DFT (PBEsol) run on TiMo2Ga2 (100) (#127), 13.3 Å thick film finished: density of states within about 0.2 eV of the Fermi level = 0.708 states/eV per atom
DFT (PBEsol) run on TiNbZn4 (#216), point defect Cu_{Zn}, substituted fraction x = 1/16 finished: spin polarisation near the Fermi level = -11.31 %, net spin moment of the cell = 2.573 μB, largest spin moment on one atom = 0.343 μB
mBEEF run on MgYPd2 (#123), point defect Pb_{Mg}, substituted fraction x = 1/8 (remark: doubtful: it includes the strain energy of another functional's geometry) finished: substitution energy = 0.9 eV
HSE12s run on SrMg2P2 (11-20) (#164), 10.7 Å thick film finished: calculated smallest direct gap = 2.082 eV
hybrid DFT (HSE06) run on Mg2Cd2Se3Te (#160) finished: calculated band gap = 1.4 eV
rev-vdW-DF2 run on TaSnS4 (#11), atomically thin sheet, N = 2 layers finished: work function = 5.8 eV
SCAN+rVV10 run on rock-salt stannous telluride (#225), point defect I_{Te}, substituted fraction x = 1/16 (remark: doubtful: it includes the strain energy of another functional's geometry) finished: substitution energy = 0.3 eV
hybrid DFT (HSE06) run on Li2Ba2PSb (P-6m2) finished: lattice constant a = 4.705 Å, lattice constant c = 8.929 Å, density = 4.281 g/cm³, mean distance to the nearest neighbour = 2.958 Å, shortest distance between two atoms = 2.716 Å
BEEF-vdW run on ScRuRh2B (#123), neutral point defect H_{i}, supercell of 30 atoms finished: density of states within about 0.4 eV of the Fermi level = 0.579 states/eV per atom
DFT (r2SCAN) run on IrPd3Ni4Si8 (#8), neutral point defect Pd_{i}, supercell of 32 atoms finished: density of states within about 0.4 eV of the Fermi level = 0.272 states/eV per atom
r2SCAN+rVV10 run on LiLa2FeO6 (#148), point defect Au_{Fe}, substituted fraction x = 1/4 (remark: not the ground state) finished: net spin moment of the cell = 9 μB, largest spin moment on one atom = 2.454 μB
TM run on BaPdIn (C2/m), (110) surface, 8.8 Å film (remark: doubtful: it includes the strain energy of another functional's geometry) finished: surface energy = 1.0 J/m2